Calculations on Y₄N₃ in R-3m with PBEsol yield a shear modulus of 65 GPa and a Young's modulus of 163 GPa. Calculations on Hf4C3O in Cmmm with r2SCAN yield a shear modulus of 179 GPa and a Young's modulus of 430 GPa. Calculations on C6H4N2S4 in P21/c with r²SCAN+rVV10 yield a shear modulus of 7 GPa and a Young's modulus of 18 GPa. With r2SCAN, we obtain for Ti7WN8 in Fm-3m a shear modulus of 193 GPa and a Young's modulus of 478 GPa. Calculations on Mn6AuAs7O24 in P21/m with r²SCAN+U yield a shear modulus of 29 GPa and a Young's modulus of 76 GPa. Calculations on BiNa₂O₃ in C2/c with r2SCAN yield a shear modulus of 49 GPa and a Young's modulus of 122 GPa. Calculations on Ho2HfPt9 in P4/mmm with r2SCAN yield a shear modulus of 90 GPa and a Young's modulus of 237 GPa. Calculations on HfPt₂Si in Pnma with r2SCAN yield a shear modulus of 72 GPa and a Young's modulus of 195 GPa. Calculations on AlPd₄Sb in Pnma with r2SCAN yield a shear modulus of 36 GPa and a Young's modulus of 99 GPa. Calculations on Ag₃Pd₃Sc₂ in P6₃/mmc with r2SCAN yield a shear modulus of 40 GPa and a Young's modulus of 108 GPa. Calculations on Ti₇Fe₉O₂₄ in P1 with r²SCAN+U yield a shear modulus of 56 GPa and a Young's modulus of 154 GPa. With r2SCAN, we obtain for TlPr₃N in Pm-3m a shear modulus of 53 GPa and a Young's modulus of 130 GPa. Calculations on Cu₃Ni₂Li in Pmma with r²SCAN+rVV10 yield a shear modulus of 59 GPa and a Young's modulus of 153 GPa. Calculations on In₂CdAu₂ in P6₃/mmc with r2SCAN yield a shear modulus of 12 GPa and a Young's modulus of 34 GPa. Calculations on CuGeAsTe in Pmn2₁ with r2SCAN yield a shear modulus of 30 GPa and a Young's modulus of 79 GPa. Calculations on PtCs₂Se₂ in Immm with r²SCAN+rVV10 yield a shear modulus of 14 GPa and a Young's modulus of 37 GPa.